DFT results

We ran GGA-PBE on orthorhombic CdAg2 (Immm) (under biaxial strain of +2.4% in the (001) plane) and found that its longest distance from Cd to its first shell of neighbours is 3.121 Å and its strain normal to the (001) plane is -2.059 %. When trigonal S (elemental sulfur) (P3221) (under biaxial strain of +0.75% in the (0001) plane) is calculated with r2SCAN+D3(BJ) (remark: without LO-TO splitting), the top optical phonon is 508 cm-1. In experiments on unstrained S (orthorhombic (rhombic), Fddd), the highest zone-centre phonon is 473 cm⁻¹ (polycrystal, 300 K, Raman-active Ag internal mode, Raman scattering). We ran PBE+rVV10L on TaMo3S5Se3 (Pm) (+0.75% uniaxial strain along [001]) and found that its density of states within about 0.4 eV of the Fermi level is 0.234 states/eV per atom. We ran SevenNet-l3i5 (machine-learned potential) on trigonal MgPbSb4O12 (P-31m) and found that its volume is 14 Å³/atom. We ran r2SCAN meta-GGA on orthorhombic Al5W3 (Pmmm) (keeping the Ta3Al5 lattice) and found that its density of states within about 0.2 eV of the Fermi level is 0.658 states/eV per atom. When hexagonal diamond elemental silicon is calculated with GGA-PBE, the elastic constant C33 is 207.5 GPa, the elastic constant C44 is 51.35 GPa, the Poisson's ratio (Hill average) is 0.207, the Vickers hardness (empirical estimate) is 9.673 GPa, the longitudinal speed of sound in a polycrystal is 8.706 km/s and the transverse speed of sound in a polycrystal is 5.293 km/s. In experiments on Si (Fd-3m), the Poisson's ratio is 0.27 (298 K), the microindentation hardness is 1150 kgf/mm², the longitudinal speed of sound is 9 km/s (anisotropic) and the transverse speed of sound is 5.35 km/s (298 K, isotropic average from elastic moduli). When rhombohedral SnPdCuAg (R3m) is calculated with r2SCAN meta-GGA, the volume is 16 Å³/atom. We ran PET-OMat-S (machine-learned potential) on tetragonal FeCaO2 (P4/mmm) (keeping the CaCuO2 lattice) and found that its shear modulus (Hill average) is 64.36 GPa, its Young's modulus (Hill average) is 163.0 GPa, its elastic constant C11 is 241.6 GPa, its elastic constant C12 is 62.28 GPa, its elastic constant C13 is 65.95 GPa and its elastic constant C33 is 182.1 GPa. When hexagonal WTaS4 (P-6m2) (under uniaxial strain of +0.8% in the [11-20] direction) is calculated with PBE+D3(BJ), the lattice constant c is 12.02 Å, the density is 7.507 g/cm³, the mean distance to the nearest neighbour is 2.434 Å, the shortest distance from W to its first shell of neighbours is 2.419 Å, the longest distance from W to its first shell of neighbours is 2.427 Å and the mean transverse strain is -0.149 %. We ran GGA-PBE on orthorhombic CrTbSe3 (Pnma) and found that its energy of formation is -1.5 eV/atom. When LiAg7 (Fm-3m) (-1.6% uniaxial strain along [110]) is calculated with DFT-LDA, the density is 10.09 g/cm³, the mean distance to the nearest neighbour is 2.769 Å, the shortest distance from Ag to its first shell of neighbours is 2.769 Å, the longest distance from Ag to its first shell of neighbours is 2.820 Å and the mean transverse strain is 0.549 %. When rutile hafnium dioxide (under biaxial strain of +3.6% in the (001) plane) is calculated with GGA-PBE, the strain normal to the (001) plane is -1.919 %. We ran GGA-PBE on orthorhombic ordered Hf0.2Ti0.8N (Immm) (applied [010]–[001] shear of +3.6%) and found that its density of states within about 0.2 eV of the Fermi level is 0.419 states/eV per atom, its energy relative to the unstrained cell is 6.150 meV/atom and its shear stress is 5.417 GPa. We ran r2SCAN+rVV10 on rhombohedral Ga2In3P2As3 (R3m) (under biaxial strain of -0.5% in the (0001) plane) and found that its energy relative to the unstrained cell is 0.558 meV/atom and its mean in-plane stress, positive in tension is -0.726 GPa. When Fe2Pt3Ni3 (Pmmm) is calculated with MACE-MPA-0 (machine-learned potential) (remark: without LO-TO splitting), the top optical phonon is 227 cm-1. When TaSnSe4 (P2/m) is calculated with PBE+D3(BJ), the energy of formation is -0.5 eV/atom.